Simulation summary

[DFT-PBEsol] Y₆TaNbO₁₄ in C2: longitudinal speed of sound in a polycrystal = 6.563 km/s, transverse speed of sound in a polycrystal = 3.728 km/s, elastic Debye temperature = 523.5 K
[DFT (r2SCAN)] Mn3FeB2C2 in Pm: longitudinal speed of sound in a polycrystal = 7.246 km/s, transverse speed of sound in a polycrystal = 4.353 km/s, elastic Debye temperature = 699.5 K
[DFT-PBEsol] SnSi₂GeSe₈ in C2: longitudinal speed of sound in a polycrystal = 2.753 km/s, transverse speed of sound in a polycrystal = 1.604 km/s, elastic Debye temperature = 176.1 K
[hybrid DFT (HSE06)] rock-salt BaO in Fm-3m: longitudinal speed of sound in a polycrystal = 4.568 km/s, transverse speed of sound in a polycrystal = 2.499 km/s, elastic Debye temperature = 300.0 K [expt.: longitudinal speed of sound 4.523 km/s (rock salt, 298 K, adiabatic, Hill average of single-crystal constants, ultrasonic pulse), transverse speed of sound 2.473 km/s (rock salt, 280 K, adiabatic, Hill average of single-crystal constants, ultrasonic pulse), Debye temperature 290.9 K (rock salt, 298 K, from elastic constants, Hill average of single-crystal elastic constants, ultrasonic pulse)]
[DFT-PBEsol] TaTiNi₁₀ in C2/m: longitudinal speed of sound in a polycrystal = 5.963 km/s, transverse speed of sound in a polycrystal = 3.109 km/s, elastic Debye temperature = 463.0 K
[DFT (r2SCAN)] Zr₂ScIr₆Co₃ in C2/m: longitudinal speed of sound in a polycrystal = 4.923 km/s, transverse speed of sound in a polycrystal = 2.595 km/s, elastic Debye temperature = 350.6 K
[DFT-PBEsol] Sc₅GeSeS₄ in C2/m: longitudinal speed of sound in a polycrystal = 6.302 km/s, transverse speed of sound in a polycrystal = 3.765 km/s, elastic Debye temperature = 461.0 K
[DFT-PBEsol] NbRu₂Fe in P4/mmm: longitudinal speed of sound in a polycrystal = 5.992 km/s, transverse speed of sound in a polycrystal = 3.027 km/s, elastic Debye temperature = 417.6 K
[DFT-PBEsol] FeRh₂Al₈ in Immm (remark: not the ground state): longitudinal speed of sound in a polycrystal = 6.902 km/s, transverse speed of sound in a polycrystal = 3.864 km/s, elastic Debye temperature = 526.1 K
[hybrid DFT (HSE06)] Ca₂LaYAl₄Si₄ in C2/m: longitudinal speed of sound in a polycrystal = 6.415 km/s, transverse speed of sound in a polycrystal = 3.919 km/s, elastic Debye temperature = 460.6 K
[DFT-PBEsol] HfZr3Mo2Si4 in Amm2: longitudinal speed of sound in a polycrystal = 6.639 km/s, transverse speed of sound in a polycrystal = 3.924 km/s, elastic Debye temperature = 507.0 K
[HSEsol] Na₃AgAu₂C₆ in C2/m: longitudinal speed of sound in a polycrystal = 4.003 km/s, transverse speed of sound in a polycrystal = 2.191 km/s, elastic Debye temperature = 277.3 K